Simulation summary

crystal; symmetry; method; result; lab value
(061)-oriented CuI surface; Cmcm, no. 63; r²SCAN+rVV10; surface energy 0.14 J/m2; -
Mg(BF4)2; P-3m1, no. 164; r²SCAN+U, scaled to measurement; energy of Mn²⁺'s emission from r2SCAN+U 2.26 eV; -
LiZr2N3; Immm, no. 71; r2SCAN meta-GGA; "density 5.47 g/cm³; energy above competing phases -75 meV/atom; cohesive energy 6.26 eV/atom"; -
Pt2Nb14N13; R-3m, no. 166; r2SCAN meta-GGA; volume 11.4 Å³/atom; -
Pt15TcS16; I-4, no. 82; r2SCAN meta-GGA; formation energy -0.47 eV/atom; -
YIrSe3; Pnma, no. 62; r2SCAN meta-GGA; "density 8.18 g/cm³; energy above competing phases 73 meV/atom; cohesive energy 4.98 eV/atom"; -
(11-21)-oriented C40 TaSi2 surface; P6422, no. 181; r2SCAN meta-GGA; work function 4.40 eV; TaSi2 (P6222): work function = 4.71 eV (298 K)
Gd2Te2Se; R-3m, no. 166; r2SCAN meta-GGA; volume 34.0 Å³/atom; -